When Pb_Ag in Ag-Cu-Sn compound AgCuSn (F-43m) (on 1 of 8 sublattice sites) is calculated with LDA (remark: doubtful: it includes the strain energy of another functional's geometry), the substitutional energy is 0.11 eV.
We ran r2SCAN on Zn_Ga in Ti-Mo-Ga compound Ti2MoGa2 (P4/mbm) (on 1 of 12 sublattice sites) and found that its DOS near EF (about ±0.4 eV) is 0.710 states/eV per atom.